[PET-OMAD-S (machine-learned potential)] tetragonal Ni2B (I4/mcm) (remark: without LO-TO splitting): ω_max(Γ) = 494 1/cm